1. Ca5Ag3 [I4/mcm], r2SCAN structure: HSE06 (ρ₀λ)_a, constant mean free path 18.8 ×10⁻¹⁶ Ω m², ρλ along the c axis at constant λ 21.3 ×10⁻¹⁶ Ω m², resistivity × mean free path (constant MFP, based on direction-averaged conductivity) 19.6 ×10⁻¹⁶ Ω m²
2. IrLi [P-6m2]: LAK (remark: not checked against measurements) (ρ₀λ)_a, constant mean free path 5.45 ×10⁻¹⁶ Ω m², ρλ along the c axis at constant λ 935 ×10⁻¹⁶ Ω m², product of bulk resistivity and electron mean free path, averaged over current directions, with constant mean free path 8.15 ×10⁻¹⁶ Ω m²
3. hexagonal B2Mg: HSE06 (remark: not checked against measurements) (ρ₀λ)_a, constant mean free path 9.37 ×10⁻¹⁶ Ω m², ρλ along the c axis at constant λ 10.6 ×10⁻¹⁶ Ω m², product of bulk resistivity and electron mean free path, averaged over current directions, with constant mean free path 9.75 ×10⁻¹⁶ Ω m²
4. Al2CNb3 [P4_132], r2SCAN structure: r2SCAN ρ₀λ figure of merit in the constant-mean-free-path approximation 35.0 ×10⁻¹⁶ Ω m²